First-principles data

| formula | space group | case | method | result | experiment |
|---|---|---|---|---|---|
| Li5Ca4MgAs5 | R3m | - | r2SCAN+rVV10 | minimum optical phonon frequency at q = 0 58 cm⁻¹; frequency of the highest phonon mode 456 cm⁻¹ | - |
| IrBaGe3 | #107 | - | phonons alone in r2SCAN, at 300 K | electron λ_mfp (300 K, r2SCAN) 8.3 nm | - |
| Bi2Rb2S3F2 | #12 | - | r2SCAN+rVV10 | maximum n⁷p²/(ρv) for Brillouin scattering 1650.4 10⁻⁹ m² s/kg; pressure coefficient of the mean refractive index 21.30 10⁻³ per GPa; maximum stress-optic coefficient 61.4 per TPa; maximum acousto-optical figure of merit n⁶p²/(ρv³) for longitudinal sound waves 47.94 10⁻¹⁵ s³/kg | - |
| Mg17Sr2 | #166 | - | DFT-r2SCAN | computed bandgap 0.00 eV | - |
| In8LuP9S36 | #82 | - | r2SCAN+rVV10 | minimum optical phonon frequency at q = 0 15 cm⁻¹; highest zone-centre phonon wavenumber with the longitudinal-optical (LO) correction 577 cm⁻¹; average frequency ω_avg of the polar lattice vibrations 67 cm⁻¹ | - |
| LiBiO2 | C2/c | - | DFT-r2SCAN | computed bandgap 2.89 eV | - |
| Ti6BP2 | #189 | - | r2SCAN, from the Fermi surface | mean free-carrier plasma frequency ω_pl 2.26 eV | - |
| InNi3As | #187 | - | PBEsol, Reuss's bound at 300 K | PBEsol-calculated K_Reuss at room temperature 141.9 GPa | - |
| AgK2AsCl6 | #225 | - | r2SCAN+rVV10 | net magnetization 0.00 μB per atom | - |
| WO | #221 | - | DFT-r2SCAN | E_form -1.12 eV/atom | - |
| Na2PtH4 | I4/mmm | - | r2SCAN with spin-orbit coupling | r2SCAN+SOC band gap 2.26 eV; topological gap Δ_topo at the r2SCAN level 0.00 eV | - |
| Pb | #225 | (111) facet | r2SCAN+rVV10 | surface formation energy 0.48 J/m² | Pb (Fm-3m): mean surface energy = 0.56 J/m² (generally measured just below the melting point) |
| As4O7 | #166 | - | r2SCAN+D4 | mean atomic volume 15.3 Å3/atom | - |
| SnAsBr | P-3m1 | - | optB88-vdW | E_form -0.28 eV/atom | - |
| Te7O12F4 | #1 | - | DFT-r2SCAN | crystal density 5.37 g/cm3; ΔE vs. competing phases 30 meV/atom; cohesive energy E_c 3.63 eV/atom | - |
| Ga3AsO6 | #147 | - | r2SCAN+D4 | mean atomic volume 11.3 Å3/atom | - |